wurtzite GaN (space group P63mc), P on N's site next to interstitial H, charge +1 by DFT (r2SCAN) → Bader charge of Ga (one atom 1.7 Å from the defect's centre) 1.33 e, Bader charge of N (one atom 2.2 Å from the defect's centre) -1.48 e, Bader charge of Ga (one atom 2.5 Å from the defect's centre, the lower in value of 2 sorts there) 1.46 e, Bader charge of Ga (one atom 2.5 Å from the defect's centre, the higher in value of 2 sorts there) 1.63 e, Bader charge of Ga (one atom 2.6 Å from the defect's centre) 1.46 e, Bader charge of N (mean over 4 atoms 2.9 Å from the defect's centre) -1.60 e
β-Ga2O3 (space group C2/m), Al on Ga's site next to interstitial O, charge -2, on the Ga site with 6 O at 1.94 to 2.08 Å by DFT (r2SCAN) → Bader charge of Ga (one atom 2.9 Å from the defect's centre) 1.93 e, Bader charge of O (one atom 3.0 Å from the defect's centre) -1.39 e, Bader charge of O (one atom 3.1 Å from the defect's centre) -1.38 e, Bader charge of O (one atom 3.2 Å from the defect's centre) -1.31 e, Bader charge of O (one atom 3.4 Å from the defect's centre) -1.30 e, Bader charge of Ga (one atom 3.6 Å from the defect's centre) 1.94 e
zinc-blende GaAs, sulfur at the arsenic position, charge +1, atom: Ga with 3 As at 2.44 Å and 1 S at 2.49 Å, 2.5 Å from the defect by DFT (r2SCAN) → Bader charge of Ga (ground state) 0.75 e, change in the Bader charge of Ga (from the perfect crystal) 0.08 e
monoclinic InGaZnO4 (space group P2/m), oxygen vacancy paired with hydrogen in an interstitial position, Ga and Zn ordered in rows, charge +1, on the O site with 2 Ga at 1.88 to 2.15 Å and 2 Zn at 1.97 Å, atom: Ga with 1 H at 1.77 Å and 4 O at 1.89 to 2.09 Å, 1.8 Å from the defect by DFT (r2SCAN) → Bader charge of Ga (ground state) 1.80 e, change in the Bader charge of Ga (from the perfect crystal) -0.13 e